Crystal	Space group	System	Theory	Remark	Result
a free-standing (100) film of 3 cation layers cut from polar orthorhombic (Pca21) ZrO2	-	polar axis c, bare	r2SCAN+rVV10	not checked against measurements; it may have no barrier to the lower form; only metastable	mean bond length in cation layer 1 (counted from the face with the higher vacuum level) 2.053 Å; mean bond length in cation layer 2 (counted from the face with the higher vacuum level) 2.124 Å; mean bond length in cation layer 3 (counted from the face with the higher vacuum level) 2.060 Å
Pt(CH3)2(CO)2/H2O2 process for Pt, Pt(CH3)2(CO)2(g) + 7 H2O2(g) → Pt(s) + 2 CO2(g) + 2 CO(g) + 10 H2O(g)	-	-	ωB97M(2) with measured sublimation enthalpies	the same calculation in ωB97M-V missed its lab check	reaction enthalpy at 298 K -23.10 eV
(0001) surface of α-Al2O3, hydroxylated with 15.3 bridging OH per nm²	-	reaction O-H* + Sn(iPr)(NMe2)3 → O-Sn(iPr)(NMe2)2* + HNMe2 (first ligand exchange), 1.37 nm² cell	r2SCAN+rVV10	the saddle may be that of another motion	H-N distance at the transition state (a bond that the reaction forms) 1.05 Å; Sn-O distance at the transition state (a bond that the reaction forms) 3.30 Å; O-H distance at the transition state (a bond that the reaction breaks) 1.90 Å; Sn-N distance at the transition state (a bond that the reaction breaks) 2.18 Å
Nb at the Pd site of monolayer PdSe2 in the pentagonal phase (free-standing)	-	-	rev-vdW-DF2	not checked against measurements	formation energy when neutral (from bcc Nb and fcc Pd) 0.48 eV
W	Im-3m	ordered alloy with Zr on 1 of 16 W sites, neutral W15Zr cell of symmetry Pm-3m, in tension along [100], other stresses relaxed	DFT (PBEsol)	-	true tensile stress (at 15% tensile strain) 28.9 GPa; true tensile stress (at 17.5% tensile strain) 28.7 GPa; true tensile stress (at 20% tensile strain) 26.2 GPa
a-InGaZnO (In:Ga:Zn = 2:3:1)	-	O atom (bonded to 2 In, 1 Ga and 1 Zn; 3.45 Å from the defect) at an O vacancy holding one H (charge +1; as H on metal; the missing O was bonded to 2 In and 2 Ga; nearest metals In at 2.1 Å, Ga at 2.2 Å, Ga at 2.4 Å, In at 2.5 Å and Zn at 2.9 Å)	r2SCAN meta-GGA	not checked against measurements; a learned potential made the glass; without the cell's charged background, about 0.2 eV higher per unit of positive charge; with the core hole its sign may differ	initial-state O 1s binding-energy shift (relative to its element's mean in the defect-free film) -0.21 eV; initial-state O 1s binding-energy shift (relative to the same atom without the defect) -0.04 eV
(Dy, H) co-doped anatase TiO2 (1 Dy_Ti + 1 H_i in 16 f.u.)	-	lowest arrangement found, stress-free, space group Pm, the ideal anatase cell's axes a ≤ b, single domain at 0 K and fixed strain	DFT (PBEsol)	the same calculation in r2SCAN+rVV10 missed its lab check; functionals disagree on whether it's polar	permittivity between fields of ±1 MV/cm (along a) 59.5; polarization induced by 1 MV/cm (along a) 5.18 μC/cm²; energy density stored at 1 MV/cm (along a) 2.55 J/cm³
amorphous ternary oxide containing gallium and zinc in a mole ratio of 1 to 1	-	Zn atom (bonded to 4 O; 2.33 Å from the defect) at interstitial H (charge +1; as a hydroxyl; nearest metals Zn at 2.3 Å, Zn at 2.4 Å, Zn at 2.4 Å, Zn at 2.6 Å and Ga at 3.6 Å)	r2SCAN meta-GGA	such values missed their lab check; a learned potential made the glass	quadrupole coupling C_Q of ⁶⁷Zn 26.4 MHz; field-gradient asymmetry η 0.06